Calculated properties

Q: What does r²SCAN give for Yb6Cu22Al (space group Fm-3m)?
A: The rigidity modulus is 47 GPa and the Young's modulus of elasticity is 121 GPa.

Q: What does r2SCAN+U give for rhombohedral TiFe₈O₁₄ (space group R3, rhombohedral)?
A: The rigidity modulus is 88 GPa and the Young's modulus of elasticity is 231 GPa.